Computed values

- Sb8TeSe4S7 (space group No. 6): PBE+D3(BJ) average volume per atom 25 Å³/atom